{"compound": "orthorhombic Ge1 Ti1 V1", "space_group": "Pmmn", "method": "PBEsol", "intrinsic resistivity at 300 K [μΩ·cm]": 19}
{"compound": "trigonal Mg1 Se1 Te2 Zn2", "space_group": "P3m1", "system": "+3.6% uniaxial strain along [0001], other dimensions held", "method": "LDA", "strain energy [meV per atom]": 9.779, "uniaxial stress (tension positive) [GPa]": 3.348}
{"compound": "orthorhombic Ag1 Pd2 Sr2", "space_group": "Immm", "system": "+1.5% shear strain between [010] and [100]", "method": "HSE06", "computed VBM–CBM gap [eV]": 0.0}
{"compound": "B4 MgSe", "system": "+3.6% biaxial strain in the (11-20) plane", "method": "r2SCAN", "computed minimum vertical band gap [eV]": 2.956, "measured": "unstrained MgSe (zinc blende, F-43m): band gap = 4.05 eV (300 K)"}
{"compound": "V2NbSb", "space_group": "Ama2", "method": "TM", "remark": "doubtful: it includes the strain energy of another functional's geometry", "E_f [eV/atom]": -0.3}
{"compound": "tetragonal Fe1 Sb2", "space_group": "I4/mcm", "method": "r²SCAN+SOC", "magnetic moment per atom [Bohr magnetons per atom]": 0.9}
{"compound": "cubic Cs2 F6 K1 W1", "space_group": "Fm-3m", "method": "r²SCAN+D3(BJ)+SOC", "E_f [eV/atom]": -2.6}
{"compound": "rhombohedral Cu3 S1 Se3 Ta1", "space_group": "R3m", "method": "HSE06", "computed VBM–CBM gap [eV]": 2.5}